GGA-PBEsol predicts that Li2ZrMoO6 in R3 (remark: doubtful) has a harmonic mean of the directional hole effective masses of 2.816 m0.

GGA-PBEsol predicts that Ba2GaSbO6 in P4/mmm has an arithmetic mean of the Voigt and Reuss shear moduli of 95.72 GPa, a Hill Young's modulus E_H of 234.8 GPa, a C11 of 282.7 GPa, a C12 of 91.35 GPa, a C13 of 87.77 GPa and a C33 of 205.1 GPa.

PET-MAD-S 1.6 (machine-learned potential) gives Hf3Al3C5 in P6_3/mmc (under biaxial strain of +0.5% in the (0001) plane) an energy difference ΔE with respect to the unstrained lattice of 0.934 meV atom⁻¹ and a mean in-plane normal stress in the tension-positive convention of 2.415 GPa.

revPBE predicts that TaCrCN in Pmm2 (at p = 4 GPa) (remark: doubtful) has a volume of 9.7 Å^3/atom.